Within r2SCAN, the Mo_Ru⁰ defect in Mo₃Ru in Pm3̄n (32-atom supercell) is found to have an electronic density of states near the Fermi level (within about 0.4 eV) of 0.974 states/eV per atom.

Within vdW-DF-C09, the Hfᵢ⁰ defect in HfVBr₆ in P3̄1m (24-atom supercell) is found to have a calculated HOMO-LUMO gap of 0.000 eV.

Within HISS, Ti₂CoNiGe₂ in Pmc2₁ is found to have an electronic density of states near the Fermi level (within about 0.4 eV) of 0.386 states/eV per atom.

The (11-20) surface of TaVCrC2 in R3m (8.9 Å film) was studied in r2SCAN (remark: doubtful), where its surface formation energy equals 2.98 J/m².

Within OFR2, TaNi in P4/nmm is found to have an electronic density of states near the Fermi level (within about 0.4 eV) of 0.543 states/eV per atom.

Within vdW-DF2, the (100) surface of Np2Ni2In in P4/mbm (7.0 Å film) (remark: not the ground state) is found to have a net magnetic moment μ of 1.49 μ_B/atom.

Within HSE06, the (001) surface of SnHgS2 in P-1 (9.2 Å film) is found to have an electron affinity (EA) of 5.69 eV.

The Hg_Ag defect in NaAgC₂N₂ in R3̄m (substituted fraction x = 1/4) was studied in PBE0-1/3 (remark: doubtful: the k-mesh, or the interpolation on it, may be too coarse), where its calculated max. energy gap near EF equals 3.217 eV, its total spin moment per cell equals 0.000 μ_B and its largest local spin magnetic moment μ_spin equals 0.000 μ_B.

Within PBEsol, PtAg₃ in P6̄m2 is found to have a C33 of 241.6 GPa, a C44 of 32.40 GPa and a νH of 0.353.

GeSi3 in I-42d was studied in HSE06, where its V/N equals 20.7 Å^3/atom.

Within HSE06, Li₆Ac₂AsP₃ in Cm is found to have a calculated VBM–CBM gap of 1.20 eV.

The (110) surface of PdAu2Sn2Sb2 in C2/m (11.9 Å film) was studied in r2SCAN, where its mean nearest-neighbour distance equals 2.710 Å, its film thickness (nucleus to nucleus) equals 10.66 Å and its closest atom–atom distance equals 2.685 Å.